Compound & Symmetry & Method & Remark & ω_max(Γ) [cm^-1] \\
\hline
rhombohedral intermetallic PtAgBi6 & R-3 & PET-MAD-S 1.6 (machine-learned potential) & doubtful: it relaxed to a cell whose proportions differ from the given one's by over 8%; without LO-TO splitting & 127 \\